ordered MgSn0.5Si0.5O3 in #146
functional: r²SCAN
v_t (polycrystal): 4.633 km/s
elastic Debye temperature θ_D: 712.7 K

ordered CuGaSe0.5S1.5 in #5
functional: PET-OMAD-S (machine-learned potential)
v_t (polycrystal): 2.587 km/s
elastic Debye temperature θ_D: 323.2 K

MnFe3 in Pm-3m
functional: PET-OMAD-S (machine-learned potential)
v_t (polycrystal): 4.391 km/s
elastic Debye temperature θ_D: 674.2 K

Gd3YIr6Ga2 in R3m
functional: SevenNet-l3i5 (machine-learned potential)
v_t (polycrystal): 1.731 km/s
elastic Debye temperature θ_D: 220.8 K

TiTaAl2 in #65
functional: GGA-PBEsol
v_t (polycrystal): 3.118 km/s
elastic Debye temperature θ_D: 410.6 K

SrYPtGa in #38
functional: HSE
v_t (polycrystal): 1.819 km/s
elastic Debye temperature θ_D: 203.3 K

Ag3AuSn in #8
functional: MACE-MPA-0 (machine-learned potential)
v_t (polycrystal): 1.228 km/s
elastic Debye temperature θ_D: 154.7 K

HfSiGe2O8 in #10
functional: GGA-PBEsol
v_t (polycrystal): 4.446 km/s
elastic Debye temperature θ_D: 688.8 K

BaLaMnO4 in #107
functional: GGA-PBEsol
v_t (polycrystal): 2.865 km/s
elastic Debye temperature θ_D: 396.8 K

ordered Ge0.2Si0.8 in #74
functional: GGA-PBEsol
v_t (polycrystal): 4.467 km/s
elastic Debye temperature θ_D: 537.6 K

Hg3Zn3SeS3Te2 in #8
functional: PET-OMat-S (machine-learned potential)
v_t (polycrystal): 1.718 km/s
elastic Debye temperature θ_D: 190.7 K

Na3In3Se4S2 in #12
functional: GGA-PBEsol
v_t (polycrystal): 2.188 km/s
elastic Debye temperature θ_D: 255.6 K